{"formula": "trigonal Ir₃CoAl₆", "sg": "P3m1", "xc": "PET-OMat-S (machine-learned potential)", "bulk modulus [GPa]": 158}
{"formula": "orthorhombic InAgO", "sg": "Cmme", "xc": "SevenNet-l3i5 (machine-learned potential)", "remark": "doubtful: it relaxed to a cell whose proportions differ from the given one's by over 8%", "bulk modulus [GPa]": 48}
{"formula": "rock-salt YBi", "sg": "Fm-3m", "xc": "PET-OMat-S (machine-learned potential)", "bulk modulus [GPa]": 51}
{"formula": "cubic Ba₄HfZr₃O₁₂", "sg": "Im3̄m", "xc": "MACE-MPA-0 (machine-learned potential)", "bulk modulus [GPa]": 152}
{"formula": "wurtzite GaAs", "sg": "P63mc", "xc": "GFN1-xTB (tight binding)", "bulk modulus [GPa]": 54, "experimental value": "GaAs (cubic, F-43m): bulk modulus = 75 GPa"}
{"formula": "L12 NiAu₃", "sg": "Pm3̄m", "xc": "AM05", "bulk modulus [GPa]": 183}
{"formula": "hexagonal Gd₂SSe₂", "sg": "P6̄m2", "xc": "MACE-MPA-0 (machine-learned potential)", "bulk modulus [GPa]": 61}